First-principles data

Crystal	System	Theory	Remark	Layer-resolved out-of-plane cation–anion polar shift (cation layer 2) [Å]	Layer-resolved out-of-plane cation–anion polar shift (cation layer 3) [Å]	Layer-resolved out-of-plane cation–anion polar shift (cation layer 4) [Å]	Layer-resolved out-of-plane cation–anion polar shift (cation layer 5) [Å]	Layer-resolved out-of-plane cation–anion polar shift (cation layer 6) [Å]	Layer-resolved out-of-plane cation–anion polar shift (cation layer 7) [Å]
shorted metal-ferroelectric-metal structure of Pca2_1 Hf0.5Zr0.5O2(001) with O-terminated IrO2(100) as top and bottom electrodes	8 cation planes thick, ordered alloy, rutile IrO2 strained to fit the film, abrupt single-domain model, polarization counted from cubic fluorite, with 1/2 N added for each outermost cation at its top interface, polarized toward the top interface, planes counted from the interface that the polarization points away from	r2SCAN+rVV10	not checked against measurements	0.21	0.25	0.25	0.25	0.26	0.21